GaEt3 adsorbed on a free sheet of graphene (molecularly adsorbed at 0.77 per nm²) was studied in r²SCAN+rVV10, where its closest nonbonded contact between adsorbate Ga and surface C equals 3.40 Å.